DFT results

Within HISS, ZnMgO$_{2}$(100) surface in P-4m2 (14.6 Å slab) is found to have an electron affinity of 2.8 eV.
Ti2VIr3 in P4/mmm was studied in GGA-PBEsol, where its heat of formation equals -0.7 eV/atom.
Ru substituting for Nb in AlB2-type NbB2 in P6/mmm (25% Ru) was studied in LAK, where its average DOS within approximately ±0.4 eV of the Fermi level equals 0.303 states/eV per atom.
The (100) surface of La3Cu in Pnma (3.5 Å film) was studied in r2SCAN+SOC (remark: doubtful: it includes the strain energy of another functional's geometry), where its specific surface energy equals 1.0 J m⁻².
A neutral Mg-on-Ag antisite in ZnAgMgSr in R3m (32-atom host supercell, chemical potentials taken from the elemental phases) was studied in GGA-PBEsol, where its formation enthalpy equals 0.7 eV.
Within DD-RSH-CAM, C substituting for O (next to 1 In and 2 Ta) in wolframite InTaO4 in P2/c (1 in 16) is found to have a calculated widest DOS gap near the Fermi level E$_{F}$ of 3.392 eV, a calculated energy gap between occupied and unoccupied states of 3.392 eV, a total spin magnetic moment of the cell of 2 μB and a largest local spin magnetic moment μ$_{spin}$ of 1.193 μB.
A freestanding sheet of SnWS$_{2}$Te$_{2}$ in Cm (thickness of 3 layers) was studied in HSE (remark: doubtful), where its E$_{vac}$ − E$_{F}$ equals 5.4 eV.
Within LDA, Ni$_{2}$Rh$_{2}$AsP in P4mm is found to have an average DOS within approximately ±0.4 eV of the Fermi level of 0.225 states/eV per atom.
Within r2SCAN+SOC, Cu$_{3}$Ir in R-3m is found to have a calculated E$_{g}$ of 0.0 eV.
Within LDA, CuAuPt$_{4}$(110) surface in P4/mmm (7.8 Å slab) is found to have an E$_{vac}$ − E$_{F}$ of 5.8 eV.
Bi$_{2}$ZnPd$_{9}$ in P4/mmm was studied in r2SCAN+D3(BJ)+SOC, where its average DOS within approximately ±0.4 eV of the Fermi level equals 0.481 states/eV per atom.
Within MACE-MPA-0 (machine-learned potential), ZnCdMg$_{2}$Te$_{4}$ in R3m is found to have a bulk modulus K of 37 GPa.